Simulation summary

When MgSnP₂ (P2₁/c, no. 14) is calculated with r²SCAN, the net magnetic moment μ is 0.0 μB per atom.

When HfSe₂S (P2₁/m, no. 11) is calculated with r2SCAN+rVV10, the net magnetic moment μ is 0.0 μB per atom.

We ran r²SCAN on Ir4B (P21/m) and found that its net magnetic moment μ is 0.0 μB per atom.

When TiWSn₂ (P1̄, no. 2) is calculated with r²SCAN, the net magnetic moment μ is 0.0 μB per atom.

We ran r2SCAN+rVV10 on Cs₅Ag₅ZnAs₄ (P2₁/m, no. 11) and found that its net magnetic moment μ is 0.0 μB per atom.

When Si₅O(PO₄)₆ (R3̄, no. 148) is calculated with r²SCAN, the net magnetic moment μ is 0.0 μB per atom.

When L21 Pd₂TiIn is calculated with r²SCAN, the net magnetic moment μ is 0.0 μB per atom.

When ZrSeF2 (P-1) is calculated with r2SCAN+rVV10, the net magnetic moment μ is 0.0 μB per atom.

We ran r²SCAN on V₄CrRh (P3̄m1, no. 164) and found that its net magnetic moment μ is 0.0 μB per atom.

We ran r²SCAN on La₂MgMn₂P₂N₂ (I4/mmm, no. 139) and found that its net magnetic moment μ is 0.0 μB per atom.

We ran r2SCAN+rVV10 on ordered Rb₀.₅K₀.₅S (P6̄2m, no. 189) and found that its net magnetic moment μ is 0.0 μB per atom.

When ordered NiSb₀.₂₅As₀.₇₅ (Cmcm, no. 63) is calculated with GGA-PBEsol, the net magnetic moment μ is 0.0 μB per atom.

We ran r²SCAN on Nb₅Pd (Cmmm, no. 65) and found that its net magnetic moment μ is 0.0 μB per atom.

We ran r2SCAN+U on Cu2CoScO5 (Pna21) and found that its net magnetic moment μ is 0.2 μB per atom.

When CuAuGeSe₃ (I222, no. 23) is calculated with r2SCAN+rVV10, the net magnetic moment μ is 0.0 μB per atom.

When BePN₂ (P2₁/c, no. 14) is calculated with r²SCAN, the net magnetic moment μ is 0.0 μB per atom.

We ran r²SCAN on Hf2SnO2 (I4/mmm) and found that its net magnetic moment μ is 0.0 μB per atom.

We ran r²SCAN on VCuSi (P2₁/c, no. 14) (remark: the magnetic order is undecided) and found that its net magnetic moment μ is 0.0 μB per atom.

We ran r²SCAN on HfAuGeAs (P4/nmm, no. 129) and found that its net magnetic moment μ is 0.0 μB per atom.

We ran r2SCAN+U on CuMnCrO4 (Imma) and found that its net magnetic moment μ is 0.9 μB per atom.

When SrC2 (P-6m2) is calculated with GGA-PBEsol, the net magnetic moment μ is 0.0 μB per atom.

When Ca2Ru2O7 (Fd-3m) is calculated with r²SCAN, the net magnetic moment μ is 0.0 μB per atom.

When CuCoCr₂Te₆ (I4₁/amd, no. 141) is calculated with r2SCAN+rVV10, the net magnetic moment μ is 0.0 μB per atom.

We ran r2SCAN+U+rVV10 on AuVCl₆ (P1̄, no. 2) and found that its net magnetic moment μ is 0.0 μB per atom.

When full-Heusler Fe₂NbAl (Fm3̄m, no. 225) is calculated with r²SCAN, the net magnetic moment μ is 0.0 μB per atom.

We ran r2SCAN+rVV10 on Zn₂TiTe₄ (Pnnm, no. 58) and found that its net magnetic moment μ is 0.0 μB per atom.

When TiCrGe (I4/mmm, no. 139) is calculated with r²SCAN, the net magnetic moment μ is 0.0 μB per atom.

We ran r²SCAN on Fe5N (C2221) and found that its net magnetic moment μ is 2.2 μB per atom.

We ran r2SCAN+rVV10 on BiNb2O7 (P1) and found that its net magnetic moment μ is 0.0 μB per atom.

We ran r2SCAN+rVV10 on LaInGa₂O₆ (Ibca, no. 73) and found that its net magnetic moment μ is 0.0 μB per atom.

When Ta₆Co₆Si (P6₃/mmc, no. 194) is calculated with r²SCAN, the net magnetic moment μ is 0.0 μB per atom.

We ran r²SCAN on SrP2Se6 (C2/m) and found that its net magnetic moment μ is 0.0 μB per atom.